Computed values

| formula | symmetry | system | functional | remark | result |
|---|---|---|---|---|---|
| hexagonal NbB2 | P6/mmm, #191 | F at a vacancy trap on the Nb sublattice, F in a 1B shell, host B pushed off the lattice, vacancy formation included, F2 gas and pure Nb as reservoirs | r²SCAN+rVV10 on rescaled r²SCAN geometries | not checked against measurements; the real crystal is probably full of vacancies, unlike this ideal one | solution energy without ZPE correction 1.25 eV; solution energy with zero-point vibrational energy (ZPVE) evaluated at the r2SCAN level 1.31 eV |
| m-ZrO2 | - | niobium substitutional on zirconium adjacent to a lanthanum substitutional on zirconium, charge -1, spin 1/2, about C1 symmetry, nucleus: Zr with 7 O at 2.06 to 2.27 Å, 3.4 Å from the atom with the most spin | PBEsol on HSE06 geometries | hardly checked against measurements for such a metal; the isotropic part is numerically unsure by about 3 MHz; the isotropic part lacks core polarization | isotropic hyperfine parameter a for zirconium-91 -12.4 MHz |